DFT results

When MoIr₂Pt (Ama2) is calculated with r²SCAN, the absorption of a small sphere in water (400 to 700 nm) is 6.5 μm²/μm³ and the absorption of a small sphere in water (700 to 1350 nm) is 3.3 μm²/μm³.
When TmPtSi (Pnma) is calculated with r²SCAN, the absorption of a small sphere in water (400 to 700 nm) is 17 μm²/μm³ and the absorption of a small sphere in water (700 to 1350 nm) is 7.9 μm²/μm³.
We ran r²SCAN on CaMgAl₃ (I4̄m2) and found that its absorption of a small sphere in water (400 to 700 nm) is 9.6 μm²/μm³ and its absorption of a small sphere in water (700 to 1350 nm) is 4.8 μm²/μm³.
We ran r²SCAN+rVV10 on BaSrMgRh (R3m) and found that its absorption of a small sphere in water (400 to 700 nm) is 29 μm²/μm³ and its absorption of a small sphere in water (700 to 1350 nm) is 8.2 μm²/μm³.